DFT results

Ru(0001) slab with an ordered (2×2) overlayer of O adatoms in threefold hcp positions (¼ monolayer), F atom (bonded to C) of intact adsorbed CF, at a coverage of 0.99/nm²
functional: RPBE ΔSCF on r2SCAN+rVV10 geometries
remark: its lab check passed, but had no case like this; at best metastable, as a reacted form is lower
F 1s core-level binding energy relative to EF (calibrated against one experimental peak): 685.75 eV

F-covered Si(100)-p(2×1) with all dimers doubly occupied (one F per dimer Si), surface F atom (bonded to Sn of the adsorbate; 0.4 Å above the adsorbate-free surface's top heavy atom) beside reacted Sn(NMe2)4 (split into C6H18FN3Sn (with F from the slab, with no bond to the surface) and C2H6N (on Si)), at a coverage of 0.85/nm²
functional: r2SCAN ΔSCF on r2SCAN+rVV10 geometries
remark: its lab check passed, but had no case like this; other products may be lower
binding energy Eb of the fluorine 1s level with respect to the vacuum level of the surface without adsorbates (calibrated to one measured line): 690.03 eV

clean (110) surface of tungsten, F atom (bonded to C; one of 3 alike) of intact adsorbed hexafluorobutadiene, at a coverage of 0.88/nm²
functional: RPBE ΔSCF on r2SCAN+rVV10 geometries
remark: its lab check passed, but had no case like this; at best metastable, as a reacted form is lower
F 1s core-level binding energy relative to EF (calibrated against one experimental peak): 685.87 eV

bare Co(0001), F atom (in CF; bonded to C) of reacted CF2 (split into CF (on Co) and F (on Co)), coverage 1.19 per nm²
functional: r2SCAN ΔSCF on r2SCAN+rVV10 geometries
remark: its lab check passed, but had no case like this; other products may be lower
F 1s core-level binding energy relative to EF (calibrated against one experimental peak): 685.89 eV

amorphous SiO2 bearing 4.1 OH groups per square nanometer, F atom (bonded to Si of the surface) of adsorbed atomic F, at a coverage of 0.69/nm²
functional: HSE06 ΔSCF on r2SCAN+rVV10 geometries
remark: its lab check passed, but had no case like this; one small patch, and a learned potential made the glass; the surface is metastable, as it has a lower form; a bond of the surface opens
binding energy Eb of the fluorine 1s level with respect to the vacuum level of the surface without adsorbates (calibrated to one measured line): 692.97 eV

pristine anatase TiO2(101), F atom (bonded to N; one of 3 alike) of intact adsorbed NF3, at a coverage of 0.86/nm²
functional: r2SCAN ΔSCF on r2SCAN+rVV10 geometries
remark: its lab check passed, but had no case like this; at best metastable, as a reacted form is lower; less sure, as electrons probably drifted into a level that the hole pulls down
binding energy Eb of the fluorine 1s level with respect to the vacuum level of the surface without adsorbates (calibrated to one measured line): 693.95 eV

fluorinated wurtzite ZnO(10-10), with 11.9 F per nm², surface F atom (bonded to Si of the adsorbate; 0.1 Å above the adsorbate-free surface's top heavy atom) beside reacted SiH2I2 (split into FH2ISi (with F from the slab, with no bond to the surface) and I (on Zn)), coverage 0.75 per nm²
functional: r2SCAN ΔSCF on r2SCAN+rVV10 geometries
remark: its lab check passed, but had no case like this; the surface is metastable, as it has a lower form; other products may be lower
binding energy Eb of the fluorine 1s level with respect to the vacuum level of the surface without adsorbates (calibrated to one measured line): 692.67 eV

pristine (0001) facet of β-phase Si3N4, F atom (in C2F3; bonded to C; F-C 1.37 Å; one of 2 alike) of reacted hexafluorobutadiene (split into C2F3 (on N and Si), C2F2 (on N and Si) and F (on Si)), at a coverage of 0.67/nm²
functional: PBEsol ΔSCF on r2SCAN+rVV10 geometries
remark: its lab check passed, but had no case like this; the surface is metastable, as it has a lower form; other products may be lower; less sure, as electrons probably drifted into a level that the hole pulls down
binding energy Eb of the fluorine 1s level with respect to the vacuum level of the surface without adsorbates (calibrated to one measured line): 692.12 eV

SiO2/Al0.25Ga0.75N structure with polar interfaces, added F atom (bonded to 2 Ga at 1.99 to 2.16 Å with an angle of 90°; 0.5 Å into the amorphous SiO2 from the interface at the metal face (0001) of Al0.25Ga0.75N) at a Ga dangling bond (backed by three N) with added F (charge 0; 0.2 Å into the Al0.25Ga0.75N from the interface at the metal face (0001) of Al0.25Ga0.75N) in a stack
functional: HSE06 ΔSCF
remark: atoms' shifts narrowly missed their lab check; one small model of the interface
F 1s BE referenced to the Al0.25Ga0.75N VBM (calibrated to a single experimental peak): 682.11 eV

bare, unpassivated (110) GaAs, F atom (in FN; bonded to N) of reacted NF3 (split into FN (on As and Ga) and 2 × F (on Ga)), at a coverage of 0.74/nm²
functional: PBEsol ΔSCF on r2SCAN+rVV10 geometries
remark: its lab check passed, but had no case like this; other products may be lower; less sure, as electrons probably drifted into a level that the hole pulls down
binding energy Eb of the fluorine 1s level with respect to the vacuum level of the surface without adsorbates (calibrated to one measured line): 690.01 eV

epitaxial Al0.25Ga0.75N constrained to the in-plane lattice of its GaN(0001) substrate, added F atom (bonded to 3 Ga at 2.19 Å; 1.6 Å into the GaN from the interface at the Ga face (0001) of GaN) at an N vacancy with added F (charge +2; 1.6 Å into the GaN from the interface at the Ga face (0001) of GaN) in a stack
functional: PBEsol ΔSCF on HSE06 geometries
remark: atoms' shifts narrowly missed their lab check; one small model of the interface; the alloy is an ordered stand-in
F 1s BE referenced to the GaN VBM (calibrated to a single experimental peak): 685.69 eV

fluorinated monoclinic HfO2(001) with 7.6 × 10¹⁴ bridging F atoms/cm², F atom (bonded to Hf of the surface) of reacted hexafluorobutadiene (split into C4F5 (on Hf and O) and F (on Hf)), at a coverage of 0.95/nm²
functional: PBEsol ΔSCF on r2SCAN+rVV10 geometries
remark: its lab check passed, but had no case like this; one of several forms of this termination; the surface is metastable, as it has a lower form; other products may be lower
binding energy Eb of the fluorine 1s level with respect to the vacuum level of the surface without adsorbates (calibrated to one measured line): 689.79 eV